{"compound": "Cs2 Hf1 Pb1 Se4", "space_group": "P2/m", "method": "GGA-PBEsol", "remark": "without LO-TO splitting", "highest optical phonon frequency at Γ [1/cm]": 180}
{"compound": "N8 Si3 Sn3", "space_group": "C2", "method": "DFT-LDA", "remark": "doubtful", "orientationally averaged effective hole mass (harmonic average) [m0]": 1.484}